chalcopyrite zinc germanium diarsenide (-1% [100] uniaxial strain) was studied in HSE06, where its c equals 11.25 Å, its density ρ equals 5.265 g cm⁻³, its average distance from each atom to its closest neighbor equals 2.446 Å, its shortest Zn nearest-neighbour distance equals 2.464 Å, its largest Zn–ligand distance in the first coordination shell equals 2.465 Å and its mean lateral strain ε_lat equals 0.313 %. Experiment gives unstrained ZnGeAs2 (chalcopyrite, I-42d) a = 5.672, c = 11.153 Å (298 K) and a density of 5.32 g/cm³.
BaBiSe3 (Imma) was studied in MS2 (remark: doubtful: it includes the strain energy of another functional's geometry), where its E_form equals -0.91 eV/atom.
Within r²SCAN, Cs4Au2PSb (Amm2) is found to have a me* of 0.47 mₑ.
Zn4O3S (I-42m) (at 4 gigapascals) was studied in PBEsol, where its lowest ω_opt(Γ) (< 0 if imaginary) equals 104.9 cm-1.